First-principles data

Crystal  Space group  System  Method  Remark  Result
monoclinic La2C2Te  C2/c, monoclinic  -  r²SCAN  -  volume 24 Å^3/atom
BaEuZr2O6  P4/mmm  -  HSE06  the magnetic order is undecided  maximum atomic magnetic moment μ_max 6.90 Bohr magnetons; saturation magnetisation μ_0M_s 0.56 T; E(lowest non-FM order) − E(FM) 0.0 meV per magnetic atom
tetragonal CuNiMnO4  P4_322, tetragonal  -  r²SCAN+U  -  maximum atomic magnetic moment μ_max 2.66 Bohr magnetons; saturation magnetisation μ_0M_s 0.66 T; E(lowest non-FM order) − E(FM) 4 meV per magnetic atom
orthorhombic Zr2CoNi  Amm2, orthorhombic  (111) facet  r²SCAN  -  surface energy γ 1.9 J m-2
HfGaGe  Cmcm  -  r²SCAN  -  E_form -0.5 eV atom⁻¹
orthorhombic Tb3InS  Pnma, orthorhombic  -  r²SCAN+rVV10  -  volume 26 Å^3/atom
stannite-type Cu2CdSnTe4  -  Ni_i center  the study of a defect (r²SCAN+rVV10, against HSE06's band edges)  -  E_f(defect) at EF = (EV + EC)/2 for the most favorable chemical potentials 1.55 eV; ΔEf of the interstitial (EF at mid-gap, μ of the pure element) 1.23 eV
trigonal NaMnCrF6  P321, trigonal  -  r²SCAN+U, for its lowest face  -  γs 0.54 J m-2